Simulation summary

Task: estimate the rev-vdW-DF2 result for AlH2(N(CH3)2) on the Al/Ni-terminated NiAl(110) surface.
Answer: longest Al-H bond length within the adsorbate 1.85 Å

Q: What does rev-vdW-DF2 give for AlH2(MeCp) adsorbed on Al/Sc-terminated Al3Sc(111) (remark: some starts fell apart, so it may be short-lived)?
A: The longest Al-H bond length within the adsorbate is 1.81 Å.

Task: estimate the rev-vdW-DF2 result for adsorbed AlH2(acac) on the ruthenium (0001) surface (acac: acetylacetonate).
Answer: longest Al-H bond length within the adsorbate 1.89 Å

Task: estimate the rev-vdW-DF2 result for AlH2(N(CH3)2) adsorbed on Al-terminated γ-TiAl(110).
Answer: longest Al-H bond length within the adsorbate 1.80 Å